Simulation summary

Calculations on a (001)-oriented slab of LuSn2 (t ≈ 8 Å, outermost Lu atoms replaced with Y) with GGA-PBEsol yield a mean distance to the nearest neighbour of 3.004 Å, a height between the outermost atoms of 6.647 Å and a distance from a replaced site to the nearest atom of the rest of the film of 3.073 Å.
With GGA-PBEsol, we obtain for the neutral Al vacancy in InGaAlP3 (space group Cc) (36-atom supercell) a calculated gap between filled and empty levels of 0.000 eV.
Calculations on P at the Se position (site 4 of 4) in MgZn2Se2Te (space group P3m1) (1 of 12 replaced) with r²SCAN yield a lattice constant a of 4.143 Å, a lattice constant c of 20.71 Å, a mean distance from the doped site to its 4 nearest neighbours of 2.371 Å and a change in volume per atom of -1.008 %.
With HSE, we obtain for a (11-20)-oriented surface of YScCTe (space group P6_3mc) (d_slab = 7.3 Å) (remark: doubtful: this k-mesh is coarse for a metal) an electron affinity of 2.96 eV.
Calculations on a (0 0 1)-oriented surface of LuB12 (space group Fm-3m) (d_slab = 7.4 Å) with rev-vdW-DF2 (remark: doubtful: it includes the strain energy of another functional's geometry) yield a surface energy of 4.16 J/m².
Calculations on ordered YAgTe1.5S0.5 (space group Cm) with PET-OMat-S (machine-learned potential) yield a transverse speed of sound in a polycrystal of 1.868 km/s and an elastic Debye temperature of 204.9 K.
With r²SCAN, we obtain for Ag at the Al position (site 1 of 3) in TiAl2 (space group Cmmm) (1 of 24 replaced) a substitution energy of 0.70 eV.
Calculations on a (1 1 0)-oriented surface of Y5Bi4Se (space group I4/m) (d_slab = 13.7 Å) with GGA-PBEsol yield a work function of 3.85 eV.
Calculations on a (0 0 1)-oriented surface of CuTa2O6 (space group P-1) (d_slab = 11.9 Å) with HSE12s (remark: not the ground state; doubtful: it includes the strain energy of another functional's geometry) yield a surface energy of 1.43 J/m².
Calculations on Nb4Ru4CN3 (space group I4mm) with GGA-PBEsol yield a volume of 11.8 Å³ per atom.
With GGA-PBEsol, we obtain for a (0 0 1)-oriented surface of CaNi4Ge6 (space group I-42m) (d_slab = 4.4 Å) (remark: doubtful) a density of states within about 0.2 eV of the Fermi level of 0.551 states/eV per atom.
Calculations on a neutral Sr vacancy in SrBiAs (space group Cmcm) (30-atom cell, from the pure elements) with LDA (remark: doubtful: it includes the strain energy of another functional's geometry) yield a formation energy of 3.84 eV.
Calculations on the neutral B vacancy in Al6BAs7 (space group R3m) (56-atom supercell) with r²SCAN (remark: doubtful: the result may have an error that comes from the set-up or the analysis) yield a mean outward shift of the defect site's first shell of neighbours of -0.393 Å.
Calculations on Cs4PbGe3Sb4 (space group Cm) with r²SCAN yield an electron effective mass of 0.19 electron masses.
With GGA-PBEsol, we obtain for a neutral Co-on-Fe antisite defect in FeRh4Co (space group Pmmm) (48-atom supercell) (remark: doubtful) a density of states within about 0.4 eV of the Fermi level of 1.332 states/eV per atom, a spin polarisation near the Fermi level of -2.73 %, a net spin moment of the cell of 10.92 μB and a largest spin moment on one atom of 2.483 μB.
Calculations on Sn4S5 (space group I4/m) with HSE yield a calculated band gap of 0.00 eV.
With HSE, we obtain for the neutral Pd vacancy (next to 12 Pd) in Pd7Te (space group Fm-3m) (32-atom supercell, Te-rich conditions) (remark: doubtful: it includes the strain energy of another functional's geometry) a formation energy of 1.00 eV.
Calculations on Ni at the Cu position (8-fold site) in Ag5Cu4 (space group I4/mmm) (x_Ni = 25%) with r²SCAN yield a lattice constant a of 2.872 Å, a lattice constant c of 31.75 Å, a mean distance from the doped site to its 8 nearest neighbours of 2.435 Å and a change in volume per atom of -1.027 %.
With HSE06+BSE, we obtain for GeC7 (space group Cm) a refractive index at 589 nm with excitons of 2.648.
Calculations on HoH2O2Cl (space group P2_1/m) with HLE17 yield a calculated band gap of 0.47 eV.
When undoped MgSiO3 (enstatite, Pbca) is measured, the band gap is 8.8 eV (300 K, normal-incidence specular reflectance). With GGA-PBEsol, we obtain for H at the O position in akimotoite (MgSiO3) (space group R-3) (1 of 42 replaced) (remark: doubtful: the cell isn't fully relaxed) a calculated widest gap near the Fermi level of 4.326 eV and a calculated gap between filled and empty levels of 0.965 eV.
With BEEF-vdW, we obtain for CaPd2Ga3 (space group P6/mmm) a density of states within about 0.4 eV of the Fermi level of 0.433 states/eV per atom.
With r2SCAN+rVV10, we obtain for Co3CuAl4 (space group P2/m) a density of states within about 0.2 eV of the Fermi level of 0.503 states/eV per atom.
With r2SCAN+D3(BJ)-ATM, we obtain for a 2D sheet of Sb2OSSe (space group C2/m) (number of layers: 1) an electron affinity of 3.31 eV.